Computed values

Crystal & Space group & Functional & Result & measured \\
\hline
Ca4P2O & I4/mmm & DFT (r2SCAN) & high-frequency relative permittivity 6.49; phonon contribution to the static permittivity 18.6; refractive index n 2.55; refractive index anisotropy (Δn) 0.087; sub-gap reflectivity R 0.190; optical polarizability 23.4 Å³ per formula unit & - \\
monoclinic BaZnFeF7 & P21/c & hybrid DFT (HSE06) & high-frequency relative permittivity 2.44; refractive index n 1.56; refractive index anisotropy (Δn) 0.022; sub-gap reflectivity R 0.048; optical polarizability 10.2 Å³ per formula unit & - \\
orthorhombic Y2Si2O7 & Pnma & hybrid DFT (HSE06) & high-frequency relative permittivity 3.01; refractive index n 1.73; refractive index anisotropy (Δn) 0.011; sub-gap reflectivity R 0.072; optical polarizability 13.4 Å³ per formula unit & Y2Si2O7 (phase not stated): refractive index = 1.744 (at 589 nm, greatest principal value) \\
monoclinic EuPS3 & P21/c & hybrid DFT (HSE06) & high-frequency relative permittivity 4.95; refractive index n 2.22; refractive index anisotropy (Δn) 0.031; sub-gap reflectivity R 0.144; optical polarizability 15.8 Å³ per formula unit & - \\